First-principles data

Task: estimate the r2SCAN result for Pt migration by the interstitial mechanism in ZnTe (zinc-blende, charge 0) (remark: this method missed its lab check).
Answer: migration barrier (in all three dimensions) 0.55 eV

Q: What does HSE06 give for interstitial Mo diffusion in hexagonal BN (charge state +2, unpaired electrons: 2) (remark: this method missed its lab check)?
A: The migration barrier (within the (0 0 1) plane) is 1.80 eV.

Task: estimate the RPA+ on HSE06's orbitals result for interstitial Fe diffusion in θ-Al2O3 (charge state +3, unpaired electrons: 5) (remark: this method missed its lab check).
Answer: migration barrier (along [0 1 0]) 0.55 eV

Q: What does HSE06 give for interstitial Au diffusion in rutile TiO2 (charge state +1) (remark: this method missed its lab check)?
A: The migration barrier (along [0 0 1]) is 0.72 eV.

Q: What does HSE06 give for vacancy-mediated Cu diffusion on the Zn sublattice in ZnO (charge state -2, unpaired electrons: 1)?
A: The migration barrier (within the (0 0 1) plane) is 1.15 eV and the top of the highest hop in which the guest moves is 1.09 eV.

Task: estimate the RPA+ on r²SCAN's orbitals result for Ba vacancy hopping in fluorite-type BaF2 (charge state -2) (remark: not checked against measurements).
Answer: migration barrier (one hop, over the shortest distance, 4.38 Å) 2.18 eV

Q: What does r2SCAN give for vacancy-mediated Al diffusion on the Hf sublattice in monoclinic HfO2 (charge state -5) (remark: The guest and the vacancy have formal charges of one sign, so they may repel, and be kept together only by the definition)?
A: The migration barrier (along [0 0 1]) is 2.05 eV, the top of the highest hop in which the guest moves is 1.30 eV, the upper bound on the migration barrier (within the (1 0 0) plane) is 2.41 eV and the upper bound on the migration barrier (in all three dimensions) is 3.35 eV.

Task: estimate the HSE06 result for P migration by the interstitial mechanism in CdTe (zinc-blende, charge -1) (remark: In r2SCAN, at the highest saddle, a mostly filled level lies 0.28 eV above the host's conduction edge, so with that method's gap the defect may not hold this charge there; this method missed its lab check).
Answer: migration barrier (in all three dimensions) 0.58 eV

Task: estimate the HSE06 result for Ga migration by the interstitial mechanism in SrTiO3 (space group I4/mcm) (tetragonal, charge +3).
Answer: migration barrier (in all three dimensions) 0.39 eV

Q: What does HSE06 give for vacancy-mediated Se diffusion on the Si sublattice in 4H-SiC (charge state -2)?
A: The migration barrier (within the (0 0 1) plane) is 5.34 eV and the top of the highest hop in which the guest moves is 5.23 eV.

Q: What does r²SCAN+rVV10 on a learned potential's paths give for C migration by the vacancy mechanism in graphite (C) (space group P63/mmc) (path: the easiest)?
A: The migration barrier is 1.07 eV.

Q: What does HSE06 give for interstitial Fe diffusion in bixbyite Y2O3 (charge state +3, unpaired electrons: 5)?
A: The migration barrier (in all three dimensions) is 1.49 eV.

Task: estimate the RPA+ on HSE06's orbitals result for interstitial Mn diffusion in β-Ga2O3 (charge state +3, unpaired electrons: 4) (remark: this method missed its lab check).
Answer: migration barrier (along [0 1 0]) 0.59 eV

Task: estimate the r2SCAN result for interstitial Mo diffusion in zircon-type ZrSiO4 (charge state +2, unpaired electrons: 2).
Answer: migration barrier (along [0 0 1]) 1.11 eV and upper bound on the migration barrier (in all three dimensions) 3.69 eV

Task: estimate the r2SCAN result for interstitial H diffusion in AlAs (charge state +1).
Answer: migration barrier (in all three dimensions) 0.50 eV

Task: estimate the r2SCAN result for Zr migration by the vacancy mechanism in CoSi2 (space group Fm-3m) (fluorite-type, on Co's site, paired with a vacancy of Co).
Answer: migration barrier (in all three dimensions) 2.46 eV

Q: What does r2SCAN give for vacancy-mediated Sc diffusion on the B sublattice in zinc-blende BAs (charge state -3)?
A: The migration barrier (in all three dimensions) is 3.44 eV.

Task: estimate the HSE06 result for vacancy-mediated Li diffusion on the Zn sublattice in ZnSe (charge state -3) (remark: The guest and the vacancy have formal charges of one sign, so they may repel, and be kept together only by the definition).
Answer: migration barrier (in all three dimensions) 1.18 eV and top of the highest hop in which the guest moves 0.51 eV

Task: estimate the RPA+ on HSE06's orbitals result for O vacancy hopping in bixbyite In2O3 (charge state +2) (remark: not checked against measurements).
Answer: migration barrier (one hop, over the shortest distance, 2.81 Å) 0.87 eV

Q: What does r²SCAN on a learned potential's paths give for interstitial Be diffusion in BeCd3S4 (space group I-42m, No. 121) (ion charge: 2, path: the easiest)?
A: The migration barrier is 1.28 eV.

Task: estimate the r2SCAN result for interstitial Ni diffusion in bixbyite Sc2O3 (charge state +2, unpaired electrons: 2).
Answer: migration barrier (in all three dimensions) 1.83 eV

Q: What does HSE06 give for N migration by the vacancy mechanism in GeO2 (α-quartz, on O's site, paired with a vacancy of O, charge -1) (remark: At the highest saddle the closed shell isn't the lowest electronic state; this method missed its lab check)?
A: The migration barrier (in all three dimensions) is 3.69 eV.

Task: estimate the HSE06 result for interstitial Ar diffusion in GaP (charge state 0).
Answer: migration barrier (in all three dimensions) 0.90 eV

Q: What does CCSD(T) embedded in RPA+ give for interstitial Ti diffusion in orthorhombic Si2N2O (charge state +2, unpaired electrons: 2) (remark: this method missed its lab check)?
A: The migration barrier (along [0 0 1]) is 0.97 eV.

Task: estimate the r2SCAN result for Au migration by the interstitial mechanism in AlN (wurtzite, charge -1) (remark: this method missed its lab check).
Answer: migration barrier (within the (0 0 1) plane) 0.47 eV

Q: What does RPA+ on r²SCAN's orbitals give for interstitial F diffusion in monoclinic ZrO2 (charge state -1) (remark: The lowest form's or the saddle's largest moves, in the smaller cell and then in HSE06, add up to over 0.8 Å, so HSE06's value is less sure; this method missed its lab check)?
A: The migration barrier (within the (1 0 0) plane) is 1.51 eV.

Q: What does HSE06 give for vacancy-mediated Sb diffusion on the Si sublattice in Si (charge state +1)?
A: The migration barrier (in all three dimensions) is 1.18 eV.

Q: What does r²SCAN on a learned potential's paths give for Ba migration by the vacancy mechanism in BaRu2Al9 (space group P6/mmm) (path: the easiest)?
A: The migration barrier is 1.80 eV.

Task: estimate the RPA+ on r²SCAN's orbitals result for La vacancy hopping in hexagonal La2O3 (charge state -3) (remark: not checked against measurements).
Answer: migration barrier (one hop, over the shortest distance, 3.77 Å) 2.10 eV

Task: estimate the r²SCAN on a learned potential's paths result for Ca migration by the interstitial mechanism in Ca (space group Im-3m) (path: the easiest).
Answer: migration barrier 0.00 eV

Task: estimate the RPA+ on r²SCAN's orbitals result for interstitial As diffusion in cuprite Cu2O (charge state -1) (remark: The lowest form's or the saddle's largest moves, in the smaller cell and then in HSE06, add up to over 0.8 Å, so HSE06's value is less sure; this method missed its lab check).
Answer: migration barrier (in all three dimensions) 0.81 eV

Task: estimate the r2SCAN result for interstitial H diffusion in ordered zinc-blende SiGe (charge state -1).
Answer: migration barrier (in all three dimensions) 0.88 eV